Simulation summary

hexagonal Zr<sub>5</sub>Al<sub>3</sub> in P6<sub>3</sub>/mcm, No. 193 | r²SCAN | share of sunlight that a flat surface absorbs: 42 % | plasmonic quality −ε1/ε2 at 633 nm: 0.04 | reflectance at 633 nm: 58 % | transmittance of daylight through a film 10 nm thick: 22 % | contrast of the reflectance between polarisations at 633 nm: 7 points | ratio of the second-greatest to the greatest of the three principal plasma energies: 0.57
cubic Pb<sub>4</sub>PtS<sub>3</sub> in Pm-3m, No. 221 | HSE | computed band gap: 0.00 eV